an excess Ru atom in non-crystalline MgAl<sub>2</sub>O<sub>4</sub> (Fermi level in the centre of the gap) was studied in r²SCAN (remark: not checked against measurements; a learned potential made the glass), where its minimum-energy charge state q equals 1 e.